Crystal, Space group, Case, Theory, Result
silicon (Si), #227, "B interstitial at the perfect 60° dislocation, Burgers vector 1/2⟨110⟩, line along ⟨110⟩, glide plane (111), core structure: glide set, with a 5/7 ring and its core atoms paired along the line, one defect per 15.4 Å of line", r²SCAN, "dNN(B), bulk, q = +1 2.02 angstrom; Löwdin charge of B in the bulk, charge state +1 -0.68 e"
tantalum metal (Ta), #229, "boron interstitial at an edge dislocation with Burgers vector b = 1/2⟨111⟩, Burgers vector b = 1/2⟨111⟩, ξ = ⟨112⟩, glide on (110), linear defect density of 1 per 8.0 Å", GGA-PBEsol, nearest-neighbor distance of B at the dislocation core 2.26 angstrom; Löwdin charge on B at the dislocation core -0.80 e; distance from the dislocation core center to the most stable site 0.8 angstrom; excess Voronoi cell volume at its preferred segregation site in the solute-free core 1.2 %
SiC, P63mc, "B on C's site at the C core of the basal 90° Shockley partial, 4H polytype, Burgers vector 1/3⟨1-100⟩, line along ⟨11-20⟩, glide plane (0001), core structure: glide set, with the single-period reconstruction, one defect per 12.3 Å of line", r²SCAN, "nearest-neighbor distance of B at the dislocation core, charge state -1 1.75 angstrom; Löwdin atomic charge of B at the dislocation core (defect charge state -1) -0.79 e; distance of the lowest-energy site from the dislocation core centre, charge state -1 0.7 angstrom; ΔV/V (Voronoi) of its most favorable site in the clean core (q = -1) -7.6 %"